First-principles data

formula	case	theory	remark	E_seg vs. mid-film position (negative = favourable) [eV per Gd]
a free-standing (100) film of 6 cation layers cut from polar orthorhombic (Pca21) Hf0.5Zr0.5O2	polar axis c, Hf and Zr in alternate planes, 1×2 cell, bare, doped with 2 Gd for Hf and 1 O vacancy per 51 Å² cell, dopants in the outermost cation layer at the face with the lower vacuum level before doping	one-shot HSE06 on r2SCAN+rVV10 orbitals and geometries	the same calculation in r2SCAN+rVV10 missed its lab check; the doped film is only metastable; the doped film is only metastable with the dopants in the middle	-0.486